DFT results

Calculations on Al2Cr6O in P-3m1 with LAK (remark: doubtful: it includes the strain energy of another functional's geometry) yield a formation energy of 0.17 eV per atom.